Computed values

* Ag2CdSiTe4 (space group I-42m, #121): HSE06+D3 formation energy from the elements -0.17 eV atom⁻¹
* zinc tellurite (ZnTeO3) (space group Pnma, #62): r²SCANh formation energy from the elements -1.26 eV atom⁻¹; vs observed: ZnTeO3 (Pbca): formation enthalpy = -717.4 kJ/mol (crystalline)
* LiBrO3 (space group Pnma, #62): r2SCAN formation energy from the elements -0.63 eV atom⁻¹; vs observed: LiBrO3 (phase not stated): formation enthalpy = -356.4 kJ/mol (single crystal, 298 K)
* tin antimonide (Sn2Sb) (space group R-3m, #166): r2SCAN formation energy from the elements 0.02 eV atom⁻¹
* ThZr3O8 (space group P-42m): r2SCAN formation energy from the elements -3.78 eV atom⁻¹
* lithium nickel oxide (LiNi6O7) (space group R-3, #148): r2SCAN formation energy from the elements -1.26 eV atom⁻¹
* K2AuAsS4 (space group P21/m): r²SCAN+rVV10 formation energy from the elements -0.75 eV atom⁻¹
* intermetallic Fe8Co3Ga (space group P4/mmm, #123): r2SCAN formation energy from the elements -0.13 eV atom⁻¹